Computed values

the orthorhombic BaLaGa3O7(111) surface (Cmm2) was studied in DFT-r2SCAN, where its E_surf equals 1.10 J m⁻².
Within DFT-r2SCAN, the trigonal Ca9Sn3N2(0001) surface (P-3m1) is found to have an E_surf of 0.62 J m⁻².
the tetragonal MgCuAs(110) surface (I-4c2) was studied in DFT-r2SCAN (remark: perhaps lowered by a distortion), where its E_surf equals 0.74 J m⁻².
Within DFT-r2SCAN, the orthorhombic CaCuNiO4(201) surface (Pnma) is found to have an E_surf of 1.39 J m⁻².